Simulation summary

Q: What does GGA-PBE give for CuWO3 (Pm-3m) (on the lattice of LiWO3)?
A: The density of states N(E) averaged over approximately EF ± 0.2 eV is 0.233 states/eV per atom.

Q: What does LDA give for BaWGe (P4/nmm) (cell parameters taken from BaMnGe)?
A: The density of states N(E) averaged over approximately EF ± 0.2 eV is 0.735 states/eV per atom.

Task: estimate the GGA-PBEsol result for BiFeTa₂O₈ (Cm).
Answer: mean atomic volume 13 Å^3/atom

Task: estimate the MACE-MPA-0 (machine-learned potential) result for Ti2SiGe (C2/m) (-1.2% biaxial strain in the (010) plane).
Answer: mean atomic volume 15 Å^3/atom